Compound & Space group & System & Theory & Remark & Result \\
\hline
Mo(110) surface reaction step MoF$_5$(s) + AlH$_3$(s) → AlH$_3$F(s) + MoF$_4$(s), with (s) denoting an adsorbed surface species & - & - & harmonic transition-state theory on rev-vdW-DF2 & this method missed its lab check on barriers; a reactant or product has no intact minimum; further bonds break past the saddle & log10 k$_{fwd}$ (s⁻¹ per site, unit coverages) at 200 °C 4.8; log10 k$_{fwd}$ (s⁻¹ per site, unit coverages) at 300 °C 6.2; log10 k$_{fwd}$ (s⁻¹ per site, unit coverages) at 400 °C 7.2 \\
a-InGaZnO$_4$ (cooling rate 270 K/ps) & - & Zn atom (bonded to 4 O; to 3 O without the defect; 3.82 Å from the defect) at interstitial H (charge -1; as H on metal; nearest metals Zn at 1.6 Å, Zn at 1.8 Å, In at 2.7 Å, Zn at 3.2 Å and Zn at 3.6 Å) & LAK on r2SCAN geometries & such values missed their lab check; a learned potential made the glass; the structure isn't a minimum in HSE06; usually not the lowest form at this charge & C_Q (e²qQ/h) of ⁶⁷Zn 47.3 MHz \\
alpha-quartz silicon dioxide & - & Se at the O position (Se$_{O}$), spin state with total moment 2 μB for defect charge +2 and 1 μB for defect charge +1, metastable form of the defect at charge +2 & hybrid DFT (HSE06) & the carrier changes its orbital on the way; one vibration describes it poorly; from an extrapolated curve; such barriers missed their lab check, and real ones can be far lower & Marcus barrier height for hole trapping at the defect with charge +1 0.12 eV \\
adsorbate-free Ru (0001) facet & - & Cl atom (bonded to 3 Ru of the surface; one of 2 alike) of the adsorbed product of the step SiH2Cl* → SiH2* + Cl* (earlier: SiH2Cl2 dissociates at its bond to Cl), adsorbed at an areal density of 0.99/nm² & r2SCAN+rVV10 & two H had left the Si atom beforehand, which the equation doesn't show; the product may have lower forms & minimum adsorbate–substrate bond length d(Cl–Ru) 2.45 angstrom; distance from Cl to the farthest surface Ru atom bonded to it 2.52 angstrom; height z (z = 0 at the top heavy atom of the adsorbate-free surface) 1.9 angstrom \\
clean Si(001)-2×1 & - & reaction NH3(g) → NH2* + H* (dissociative adsorption) at neighbouring atoms of two dimers in one row (bare Ge and bare Ge), 2.36 nm² cell & r2SCAN+rVV10 & - & R(N-Ge) in the transition-state geometry, new bond 1.94 angstrom; R(H-Ge) in the transition-state geometry, new bond 1.70 angstrom; R(N-H) in the transition-state geometry, bond broken 1.66 angstrom; lower bound on the imaginary vibrational wavenumber of the transition state 930 cm⁻¹ \\
Si(100)-p(2×2) (clean, buckled dimers) & - & surface Si atom (bonded to 2 Si, and to Cl and Nb of the adsorbate; 0.2 Å above the adsorbate-free surface's top heavy atom) beside reacted NbCl5 (split into Cl2Nb (on Si) and 3 × Cl (on Si)), adsorbed at an areal density of 0.85/nm² & HSE06 ΔSCF on r2SCAN+rVV10 geometries & its lab check passed, but had no case like this; other products may be lower & Si 2p3/2 XPS binding energy referred to the vacuum level of the surface before adsorption and calibrated to a single measured peak 105.00 eV; Si 2p3/2 binding energy shift relative to the substrate peak 0.71 eV \\
Si dangling bond (backed by two N and one O) with added SH near the interface of Si4O5N2 on Si(001) & - & in the amorphous Si$_4$O$_5$N$_2$, 1.9 Å away from interface 1 & DFT (r2SCAN) & one site in one model; shallow levels aren't counted; a lower structure may be missing & single stable charge state over the full range of E$_F$ in the Si gap 0.00 e \\
α-aluminum oxide & R$\bar{3}$c & Zn at the Al position (Zn$_{Al}$), charge state -1, free-carrier scattering neglected, defect concentration 1 × 10²⁰ cm⁻³, directionally averaged & HSE06 (partly with r2SCAN force constants) + T-matrix and Boltzmann transport & the same calculation in r2SCAN missed its lab check on dopants that give free carriers & lattice thermal conductivity at 300 K with defect scattering from the mass difference only 33.3 W m-1 K-1 \\
monoclinic HfO2 & P21/c & Si on Hf's site next to Si on Hf's site, charge 0, atom: O with 1 Si at 1.68 Å and 2 Hf at 2.33 to 2.53 Å, 1.7 Å from the defect & r2SCAN ΔSCF & such values missed their lab check & O 1s binding energy shift with respect to the corresponding site in the pristine bulk 0.33 eV; ΔE$_B$(O 1s) relative to the perfect-crystal O site average 0.57 eV; initial-state O 1s binding-energy shift with respect to the corresponding site in the pristine crystal 0.14 eV; final-state contribution to the O 1s core-level shift relative to the same site in the perfect crystal 0.19 eV \\
monoclinic HfO2(010) between TiN(001) electrodes & - & O atom (bonded to 2 Hf at 1.97 to 2.01 Å with an angle of 140°; 4.3 Å into the monoclinic HfO2(010) from the electrode's outer plane) in a stack & DFT (r2SCAN) & one small model of the interface; the stack has a lower, rebuilt form & ground-state QTAIM charge of O -1.33 e; occupancy gain of the atom carrying the core hole (states within about ±1 eV of E$_F$) 0.00 \\
reaction H$_2$* + O* → OH* + H* on Al-terminated RuAl(100) & - & - & harmonic transition-state theory on r2SCAN+rVV10//rev-vdW-DF2 & the same calculation in rev-vdW-DF2 missed its lab check on barriers & log10 k$_{fwd}$ (s⁻¹ per site, unit coverages) at 200 °C 7.7; log10 k$_{fwd}$ (s⁻¹ per site, unit coverages) at 300 °C 7.9; log10 k$_{fwd}$ (s⁻¹ per site, unit coverages) at 400 °C 8.1; common logarithm of the rate constant of the back reaction in s⁻¹ per site, at 300 °C and unit coverages 7.9 \\
HfO$_2$ (polar orthorhombic, Pca2_1) with Ca on 3.12% of cation sites and O-site vacancies of which 1.56% of O sites are compensating and 1.56% uncompensated & - & fully relaxed Hf$_{31}$CaO$_{62}$ supercell, one special quasi-random structure & DFT (LDA) & not checked against measurements & calculated bandgap (counting any defect levels) 1.49 eV \\